First-principles data

GGA-PBEsol gives cubic Ba2AlNbO6 (No. 225) (uniaxially strained by -2.4% along [111]) a low-frequency dielectric constant of 24.6.